{"compound": "diamond-structure Ge (Fd-3m) in which Sn replaces 0.781% of the atoms (N_Sn = 3.4×10²⁰ cm⁻³)", "system": "periodically doped with neutral impurities, r2SCAN cell parameters from before doping, excluding SOC, CB edge read at the L point", "method": "HSE06 on r2SCAN geometries", "remark": "not checked against measurements", "energy of the conduction valley at Γ relative to the band edge (undoped host) [eV]": -0.041, "change on doping in the energy of the conduction valley at Γ relative to the band edge [eV]": 0.007, "energy of the conduction valley at 0.81 of the way from Γ to X relative to the band edge (undoped host) [eV]": 0.322, "change on doping in the energy of the conduction valley at 0.81 of the way from Γ to X relative to the band edge [eV]": -0.008}
{"compound": "diamond-structure Ge (Fd-3m) in which As replaces 1.85% of the atoms (N_As = 8.1×10²⁰ cm⁻³)", "system": "periodically doped with neutral impurities, r2SCAN cell parameters from before doping, excluding SOC, CB edge read at the L point", "method": "HSE06 on r2SCAN geometries", "remark": "not checked against measurements", "energy of the conduction valley at Γ relative to the band edge (undoped host) [eV]": -0.035, "energy of the conduction valley at 0.81 of the way from Γ to X relative to the band edge (undoped host) [eV]": 0.318, "change on doping in the energy of the conduction valley at 0.81 of the way from Γ to X relative to the band edge [eV]": 0.102}